Compound; Functional; log10 of the free hole concentration p in cm⁻³; log₁₀ of the concentration of compensating charges in cm⁻³; Supersaturation Δμ [eV]
aluminum-doped 4H-SiC with a doping concentration of 10^20.1 cm⁻³, grown at 2200 °C and anion share 1; r2SCAN; 19.57; 15.42; -0.588